Simulation summary

r²SCAN on r²SCAN+rVV10 geometries run on bare GaAs (110) substrate, W atom (bonded to 6 F, and to As of the surface) of intact adsorbed WF6, areal coverage of 0.74 per square nanometer (remark: less sure, as electrons probably drifted into a level that the hole pulls down) finished: net Bader charge of the core-ionized tungsten atom, core-hole charge included = 2.85 e, Bader electrons gained by the adsorbate upon core-hole creation (overestimates the charge transfer) = 0.88